a photovoltaic cell's simulation (drift-diffusion, with HSE06's gap and carriers and r2SCAN+rVV10's spectrum) gives Cu2MgGeSe4 (I-4) (light: sun, lifetime: 1, gap: HSE06, bands: hse06) a photovoltaic efficiency η in sunlight of 17.3 %, an open-circuit photovoltage under sunlight of 0.66 V, an I$_{sc}$ per watt of incident sunlight of 346 mA/W and a FF under sunlight of 76 %. a photovoltaic cell's simulation (drift-diffusion, with HSE06's gap and AMSET on r2SCAN's bands) gives CdZnGe$_2$As$_2$P$_2$ (C2) (light: sun, lifetime: 1, gap: HSE06, bands: semilocal) a photovoltaic efficiency η in sunlight of 18.3 %, an open-circuit photovoltage under sunlight of 0.70 V, an I$_{sc}$ per watt of incident sunlight of 337 mA/W and a FF under sunlight of 77 %. a photovoltaic cell's simulation (drift-diffusion, with HSE06's gap and AMSET on r2SCAN's bands) gives Ag2MgSiTe4 (I-4) (light: sun, lifetime: 1, gap: HSE06, bands: semilocal) a photovoltaic efficiency η in sunlight of 16.7 %, an open-circuit photovoltage under sunlight of 0.91 V, an I$_{sc}$ per watt of incident sunlight of 230 mA/W and a FF under sunlight of 80 %. a photovoltaic cell's simulation (drift-diffusion, with HSE06's gap and AMSET on r2SCAN's bands) gives Ga$_{27}$As$_{25}$N$_2$ (P1) a photovoltaic efficiency η in sunlight of 7.4 %, a FF under sunlight of 58 %, an I$_{sc}$ per watt of incident sunlight of 488 mA/W and an open-circuit photovoltage under sunlight of 0.26 V. a photovoltaic cell's simulation (drift-diffusion, with G0W0's gap and AMSET on r2SCAN's bands) predicts that MgGaAlSnAs4 (I-4) (light: sun, lifetime: 1, gap: G0W0, bands: semilocal) has a photovoltaic efficiency η in sunlight of 19.0 %, an open-circuit photovoltage under sunlight of 1.03 V, an I$_{sc}$ per watt of incident sunlight of 222 mA/W and a FF under sunlight of 82 %. a photovoltaic cell's simulation (drift-diffusion, with HSE06's gap and AMSET on r2SCAN's bands) predicts that In$_3$Te$_4$Br (C2) (light: sun, lifetime: 1, gap: HSE06, bands: semilocal) has a photovoltaic efficiency η in sunlight of 18.2 %, an open-circuit photovoltage under sunlight of 0.78 V, an I$_{sc}$ per watt of incident sunlight of 299 mA/W and a FF under sunlight of 78 %. a photovoltaic cell's simulation (drift-diffusion, with G0W0's gap and AMSET on r2SCAN's bands) predicts that CdAlSbSe (Pca21) (light: sun, lifetime: 1, gap: G0W0, bands: semilocal) has a photovoltaic efficiency η in sunlight of 17.0 %, an open-circuit photovoltage under sunlight of 1.20 V, an I$_{sc}$ per watt of incident sunlight of 170 mA/W and a FF under sunlight of 84 %. a photovoltaic cell's simulation (drift-diffusion, with HSE06's gap and AMSET on r2SCAN's bands) gives chalcopyrite CdSiAs$_2$ (light: sun, lifetime: 1, gap: HSE06, bands: semilocal) a photovoltaic efficiency η in sunlight of 18.5 %, an open-circuit photovoltage under sunlight of 0.84 V, an I$_{sc}$ per watt of incident sunlight of 277 mA/W and a FF under sunlight of 79 %. a photovoltaic cell's simulation (drift-diffusion, with HSE06's gap and AMSET on r2SCAN's bands) predicts that Zn$_3$In$_4$Te$_9$ (C2) (light: sun, lifetime: 1, gap: HSE06, bands: semilocal) has a photovoltaic efficiency η in sunlight of 18.3 %, an open-circuit photovoltage under sunlight of 0.75 V, an I$_{sc}$ per watt of incident sunlight of 317 mA/W and a FF under sunlight of 77 %. a photovoltaic cell's simulation (drift-diffusion, with HSE06's gap and AMSET on r2SCAN's bands) gives ordered Mg$_{0.5}$Hg$_{0.5}$Te (I-42d) (light: sun, lifetime: 1, gap: HSE06, bands: semilocal) a photovoltaic efficiency η in sunlight of 18.3 %, an open-circuit photovoltage under sunlight of 0.78 V, an I$_{sc}$ per watt of incident sunlight of 301 mA/W and a FF under sunlight of 78 %.